Computed values

| crystal | symmetry | system | functional | remark | surface energy per unit area [J/m^2] |
|---|---|---|---|---|---|
| Mn6ZrGe6(20-21) slab | P6/mmm | - | RPBE | - | 1.46 |
| Ba2NbO(PO4)2F | P21 | (10-1) surface | r²SCAN | - | 0.54 |
| Ni9Sr2Ge(1 0 0) slab | Cmmm | - | r²SCAN | - | 1.48 |
| Ti3TaAl2C2 | P3m1 | (10-11) surface | r2SCAN+rVV10 | - | 2.65 |
| AlGaBaS4(1 1 1) slab | Fddd | - | r2SCAN+rVV10 | - | 0.67 |
| MnAl5 | P-62m | (10-10) surface | r²SCAN | - | 1.19 |
| Ba3GeO5(1 0 1) slab | I4/mcm | - | r²SCAN | - | 0.74 |
| BaSe3(0 0 1) slab | P-421m | - | r²SCAN | - | 0.38 |
| Ac5Ir2O12 | C2/m | (11-2) surface | r²SCAN | - | 0.77 |
| KCs2SbBr6(1 1 1) slab | Fm-3m | - | r2SCAN+rVV10 | perhaps lowered by a distortion | 0.19 |
| ScBiO3(10-10) slab | R3c | - | r²SCAN | - | 1.02 |
| Ni3B | Pnma | (010) surface, no spin | LDA | - | 3.01 |
| Cd2KSb2(1 0 3) slab | I4/mmm | - | r2SCAN+rVV10 | - | 0.31 |
| PdFeSb6(1 1 0) slab | Pn-3 | spin-paired calculation | r²SCAN | - | 0.91 |
| PrNiGe2 | Cmcm | (131) surface, no spin | r²SCAN | - | 1.13 |
| CaB12(1 1 0) slab | Fm-3m | - | r²SCAN | - | 2.22 |
| Hf2Ge | I4/mcm | (321) surface | r2SCAN+rVV10 | - | 2.54 |
| In32Hg7AgSe24(1 0 1) slab | P1 | - | r2SCAN+rVV10 | - | 0.44 |
| TmSb15Br48 | Cm | (010) surface | r2SCAN+rVV10 | - | 0.22 |
| Ca2Rh3Si5 | Ibam | (211) surface | r²SCAN | perhaps lowered by a distortion | 1.29 |
| Sc2In4O9 | P-3c1 | (0001) surface | r2SCAN+U | - | 1.37 |
| Hg3Mg8GeS12(1 1 -1) slab | P1 | - | r²SCAN | - | 0.47 |
| ZnZr3O(0 0 1) slab | Cmcm | - | r²SCAN | - | 1.93 |
| Ga2Pt4Ca(3 1 2) slab | I4/mmm | - | r²SCAN | - | 0.82 |
| HfCa16Ge15O48(1 0 0) slab | P-1 | - | r²SCAN | - | 1.54 |
| Ga3Ti2Zr3(11-22) slab | P63/mcm | - | r²SCAN | - | 1.89 |
| BiSc2Te(0 1 0) slab | Pbcm | - | r2SCAN+rVV10 | - | 0.92 |
| Ga9Os2Lu3(0 0 1) slab | Immm | - | r²SCAN | - | 1.32 |
| Nb4Ba4O11(1 1 2) slab | P4/mmm | - | r²SCAN | - | 1.36 |
| HgAg2SiSe2S2(2 0 -1) slab | C2 | - | r²SCAN | perhaps lowered by a distortion | 0.31 |
| Ba5Sb3(11-21) slab | P63/mcm | - | r²SCAN | - | 0.51 |
| Be15Ni8Hf6(1 1 1) slab | Fm-3m | spin-paired calculation | GGA-PBEsol | - | 2.53 |